Calculated properties

H-containing amorphous SiBCN (8 at.% H, simulated as Si₂₈B₂₄N₅₄C₈H₁₀), reaction B-C + NH3 → B-NH2 + H-C of one molecule with one B-C bond, for one 1.72 Å bond picked to give a low-energy transition state, where C bonded to 4 B (at 87°, 109° and 119° to the bond) is displaced from B bonded to 1 N and 2 C by PBE0-D3(BJ) on r2SCAN+rVV10 geometries (remark: the same calculation in r2SCAN+rVV10 missed its lab check on reaction energies; the glass is a bond-switching model; this glass's gap and easiest reactions may be those of defects) => reaction energy (from the free gas and the empty glass, negative if favourable) -1.54 eV
clean ruthenium (0001) surface, reaction SiH3(NiPr2) → SiH3* + NiPr2* (SiH3(NiPr2) = (diisopropylamino)silane), lateral cell area: 1.01 nm² by optB88-vdW//r2SCAN+rVV10 (remark: not checked against measurements) => reaction energy (from the separated reactants to the adsorbed products) -3.14 eV